Computed values

Calculations on Ga<sub>3</sub>InMg<sub>3</sub> (space group C2/m, No. 12) with r2SCAN yield a colour CIELAB (L*) of 88, a colour CIELAB (a*) of -1, a colour CIELAB (b*) of -2 and a colour CIELAB (C*) of 2.

With HSE06, we obtain for SrCO<sub>3</sub> (strontium carbonate) (space group P2<sub>1</sub>/m, No. 11) a computed band gap of 6.52 eV.

Calculations on CoAc<sub>2</sub>TlO<sub>6</sub> (space group P4mm, No. 99) with r2SCAN+U yield a formation energy of -2.30 eV per atom.

Calculations on Cu3P (space group P63cm) with r2SCAN yield a unscreened plasma energy of free electrons of 2.11 eV, a lowest plasmon of 18.42 eV, a sunlight absorbed by an opaque piece of 50 %, a daylight through a 10 nm film of 18 %, a width of hyperbolic range of 0.00 eV and a mean interband ε2 from 800 to 2500 nm of 17.